1. As5 Ga4 In6 P3 Sb2 in No. 8: r2SCAN volume 26.6 Å³/atom